Simulation summary

r²SCAN run on indium gallium oxide (amorphous, 1 In per 1 Ga), O atom (bonded to 1 In and 2 Ga; to 2 In and 2 Ga without the defect; 3.35 Å from the defect) at an O vacancy holding two H (charge +2; as one H on metal and a hydroxyl; the missing O was bonded to 2 In and 1 Ga; nearest metals Ga at 1.9 Å, In at 2.3 Å, In at 2.3 Å, Ga at 3.6 Å and In at 3.7 Å) (remark: not checked against measurements; a learned potential made the glass; without the cell's charged background, about 0.2 eV higher per unit of positive charge; with the core hole its sign may differ) finished: initial-state ΔBE(O 1s) vs. the O mean in the defect-free film = -0.39 eV, O 1s binding energy shift in the initial-state approximation, relative to the same atom without the defect = -0.25 eV
r²SCAN run on amorphous InGaZnO4, O atom (bonded to 2 Ga and 1 Zn; 3.84 Å from the defect) at an O vacancy (charge 0; the missing O was bonded to 1 Ga and 2 Zn; nearest metals Zn at 1.6 Å, Ga at 1.7 Å, Zn at 1.8 Å, Zn at 2.7 Å and Zn at 3.3 Å) (remark: not checked against measurements; a learned potential made the glass; with the core hole its sign may differ) finished: initial-state ΔBE(O 1s) vs. the O mean in the defect-free film = 0.22 eV, O 1s binding energy shift in the initial-state approximation, relative to the same atom without the defect = 0.02 eV
r²SCAN run on amorphous indium gallium zinc oxide with an atomic ratio of In:Ga:Zn = 1:1:2, O atom (bonded to 1 In, 1 Ga and 2 Zn; 3.26 Å from the defect) at interstitial H (charge -1; as H on metal; nearest metals Zn at 1.5 Å, In at 2.0 Å, In at 3.3 Å, Zn at 3.6 Å and In at 3.7 Å) (remark: not checked against measurements; a learned potential made the glass; usually not the lowest form at this charge; includes a lasting rearrangement of the glass; without the cell's charged background, about 0.2 eV higher per unit of positive charge; with the core hole its sign may differ) finished: initial-state ΔBE(O 1s) vs. the O mean in the defect-free film = -0.40 eV, O 1s binding energy shift in the initial-state approximation, relative to the same atom without the defect = -0.01 eV
r²SCAN run on amorphous In-Ga-Zn oxide (In:Ga:Zn = 10:1:1), O atom (bonded to 4 In; to 3 In without the defect; 2.77 Å from the defect) at interstitial H (charge -1; as a hydroxyl; nearest metals In at 2.4 Å, In at 2.5 Å, In at 2.5 Å, In at 2.6 Å and In at 3.1 Å) (remark: not checked against measurements; a learned potential made the glass; it may ionize in a larger cell; metals trap two of the electrons, and in HSE06 such forms are almost never as stable as charge +1; includes a lasting rearrangement of the glass; without the cell's charged background, about 0.2 eV higher per unit of positive charge; with the core hole its sign may differ) finished: initial-state ΔBE(O 1s) vs. the O mean in the defect-free film = 0.24 eV, O 1s binding energy shift in the initial-state approximation, relative to the same atom without the defect = 0.25 eV
r²SCAN run on amorphous indium gallium zinc oxide with an atomic ratio of In:Ga:Zn = 3:1:2, O atom (bonded to 2 Ga and 1 Zn; to 1 In and 2 Ga without the defect; 1.88 Å from the defect) at interstitial H (charge -1; as a hydroxyl; nearest metals Zn at 2.2 Å, In at 2.5 Å, In at 2.7 Å, Ga at 3.3 Å and Ga at 3.3 Å) (remark: not checked against measurements; a learned potential made the glass; the structure isn't a minimum in HSE06; it may ionize in a larger cell; metals trap two of the electrons, and in HSE06 such forms are almost never as stable as charge +1; includes a lasting rearrangement of the glass; without the cell's charged background, about 0.2 eV higher per unit of positive charge; with the core hole its sign may differ) finished: initial-state ΔBE(O 1s) vs. the O mean in the defect-free film = 0.32 eV, O 1s binding energy shift in the initial-state approximation, relative to the same atom without the defect = -0.06 eV
r²SCAN run on amorphous indium gallium zinc oxide with an atomic ratio of In:Ga:Zn = 1:3:2, O atom (bonded to 1 In, 2 Ga and 1 Zn; 2.52 Å from the defect) at an O vacancy holding one H (charge +1; as H on metal; the missing O was bonded to 1 In and 2 Ga; nearest metals Ga at 1.8 Å, In at 2.1 Å, Ga at 2.8 Å, Ga at 3.2 Å and Ga at 3.2 Å) (remark: not checked against measurements; a learned potential made the glass; without the cell's charged background, about 0.2 eV higher per unit of positive charge; with the core hole its sign may differ) finished: initial-state ΔBE(O 1s) vs. the O mean in the defect-free film = 0.15 eV, O 1s binding energy shift in the initial-state approximation, relative to the same atom without the defect = 0.01 eV
r²SCAN run on amorphous In-Ga-Zn oxide (In:Ga:Zn = 5:1:3), O atom (bonded to 2 In and 1 Ga; to 3 In and 1 Zn without the defect; 1.88 Å from the defect) at interstitial H (charge -1; as a hydroxyl; nearest metals In at 2.5 Å, In at 2.6 Å, In at 2.6 Å, In at 2.7 Å and Zn at 3.4 Å) (remark: not checked against measurements; a learned potential made the glass; it may ionize in a larger cell; metals trap two of the electrons, and in HSE06 such forms are almost never as stable as charge +1; includes a lasting rearrangement of the glass; without the cell's charged background, about 0.2 eV higher per unit of positive charge; with the core hole its sign may differ) finished: initial-state ΔBE(O 1s) vs. the O mean in the defect-free film = -0.07 eV, O 1s binding energy shift in the initial-state approximation, relative to the same atom without the defect = 0.31 eV
r²SCAN run on a-In2O3, O atom (neighbours In at 2.12 Å (which has 4 O), In at 2.16 Å (5 O), In at 2.19 Å (5 O), In at 2.55 Å (5 O); 2.62 Å from the defect) at interstitial H (charge -1; as H on metal; nearest metals In at 1.8 Å, In at 2.0 Å, In at 2.8 Å, In at 3.2 Å and In at 3.3 Å) (remark: not checked against measurements; a learned potential made the glass; usually not the lowest form at this charge; without the cell's charged background, about 0.2 eV higher per unit of positive charge; with the core hole its sign may differ) finished: initial-state ΔBE(O 1s) vs. the O mean in the defect-free film = -0.11 eV, O 1s binding energy shift in the initial-state approximation, relative to the same atom without the defect = -0.56 eV
r²SCAN run on amorphous indium gallium zinc oxide with an atomic ratio of In:Ga:Zn = 5:1:6, O atom (bonded to 1 In and 3 Zn; 3.94 Å from the defect) at interstitial H (charge +1; as a hydroxyl; nearest metals Zn at 2.5 Å, In at 2.6 Å, In at 2.7 Å, In at 3.1 Å and Ga at 3.2 Å) (remark: not checked against measurements; a learned potential made the glass; without the cell's charged background, about 0.2 eV higher per unit of positive charge; with the core hole its sign may differ) finished: initial-state ΔBE(O 1s) vs. the O mean in the defect-free film = -0.08 eV, O 1s binding energy shift in the initial-state approximation, relative to the same atom without the defect = 0.10 eV
r²SCAN run on amorphous In-Ga-Zn oxide (In:Ga:Zn = 1:2:1), O atom (bonded to 2 Ga and 1 Zn; 2.41 Å from the defect) at an O vacancy holding two H (charge +2; as one H on metal and a hydroxyl; the missing O was bonded to 1 In, 2 Ga and 1 Zn; nearest metals Ga at 1.7 Å, Ga at 2.2 Å, In at 2.4 Å, Zn at 2.5 Å and Zn at 3.6 Å) (remark: not checked against measurements; a learned potential made the glass; without the cell's charged background, about 0.2 eV higher per unit of positive charge; with the core hole its sign may differ) finished: initial-state ΔBE(O 1s) vs. the O mean in the defect-free film = -0.21 eV, O 1s binding energy shift in the initial-state approximation, relative to the same atom without the defect = 0.73 eV
r²SCAN run on amorphous indium gallium zinc oxide with an atomic ratio of In:Ga:Zn = 4:1:1, O atom (bonded to 3 In and 1 Ga; to 2 In and 1 Ga without the defect; 3.38 Å from the defect) at an O vacancy (charge 0; the missing O was bonded to 2 In and 1 Ga; nearest metals In at 1.6 Å, In at 1.8 Å, Ga at 2.8 Å, In at 3.2 Å and In at 3.9 Å) (remark: not checked against measurements; a learned potential made the glass; includes a lasting rearrangement of the glass; with the core hole its sign may differ) finished: initial-state ΔBE(O 1s) vs. the O mean in the defect-free film = 0.30 eV, O 1s binding energy shift in the initial-state approximation, relative to the same atom without the defect = 0.16 eV
r²SCAN run on indium zinc oxide (amorphous, 1 In per 1 Zn), O atom (bonded to 2 In and 2 Zn; to 2 In and 3 Zn without the defect; 3.38 Å from the defect) at an O vacancy (charge +2; the missing O was bonded to 1 In and 3 Zn; nearest metals Zn at 2.0 Å, Zn at 2.2 Å, Zn at 2.5 Å, In at 2.6 Å and Zn at 3.4 Å) (remark: not checked against measurements; a learned potential made the glass; without the cell's charged background, about 0.2 eV higher per unit of positive charge; with the core hole its sign may differ) finished: initial-state ΔBE(O 1s) vs. the O mean in the defect-free film = 0.43 eV, O 1s binding energy shift in the initial-state approximation, relative to the same atom without the defect = 0.45 eV
r²SCAN run on a-Ga2O3, O atom (bonded to 3 Ga; 3.75 Å from the defect) at interstitial H (charge -1; as a hydroxyl; nearest metals Ga at 2.0 Å, Ga at 2.5 Å, Ga at 2.5 Å, Ga at 3.1 Å and Ga at 3.7 Å) (remark: not checked against measurements; a learned potential made the glass; metals trap two of the electrons, and in HSE06 such forms are almost never as stable as charge +1; without the cell's charged background, about 0.2 eV higher per unit of positive charge; with the core hole its sign may differ) finished: initial-state ΔBE(O 1s) vs. the O mean in the defect-free film = 0.14 eV, O 1s binding energy shift in the initial-state approximation, relative to the same atom without the defect = 0.04 eV
r²SCAN run on amorphous In-Ga-Zn oxide (In:Ga:Zn = 2:1:3), O atom (bonded to 3 In and 1 Zn; 2.80 Å from the defect) at an O vacancy (charge +2; the missing O was bonded to 2 In and 1 Zn; nearest metals Zn at 2.1 Å, In at 2.2 Å, In at 2.3 Å, In at 3.3 Å and Zn at 3.5 Å) (remark: not checked against measurements; a learned potential made the glass; without the cell's charged background, about 0.2 eV higher per unit of positive charge; with the core hole its sign may differ) finished: initial-state ΔBE(O 1s) vs. the O mean in the defect-free film = 0.07 eV, O 1s binding energy shift in the initial-state approximation, relative to the same atom without the defect = 0.27 eV
r²SCAN run on amorphous indium gallium zinc oxide with an atomic ratio of In:Ga:Zn = 4:2:3, O atom (bonded to 2 In and 1 Zn; 2.98 Å from the defect) at an O vacancy (charge 0; the missing O was bonded to 3 In and 1 Zn; nearest metals In at 1.8 Å, Zn at 1.8 Å, In at 2.5 Å, In at 3.1 Å and Zn at 3.6 Å) (remark: not checked against measurements; a learned potential made the glass; with the core hole its sign may differ) finished: initial-state ΔBE(O 1s) vs. the O mean in the defect-free film = 0.00 eV, O 1s binding energy shift in the initial-state approximation, relative to the same atom without the defect = 0.13 eV
r²SCAN run on amorphous In-Ga-Zn oxide (In:Ga:Zn = 2:1:1), O atom (bonded to 1 In, 1 Ga and 2 Zn; 3.00 Å from the defect) at an O vacancy (charge 0; the missing O was bonded to 1 Ga and 2 Zn; nearest metals Ga at 1.6 Å, Zn at 1.6 Å, Zn at 2.8 Å, Zn at 3.0 Å and Zn at 3.3 Å) (remark: not checked against measurements; a learned potential made the glass; with the core hole its sign may differ) finished: initial-state ΔBE(O 1s) vs. the O mean in the defect-free film = 0.20 eV, O 1s binding energy shift in the initial-state approximation, relative to the same atom without the defect = -0.14 eV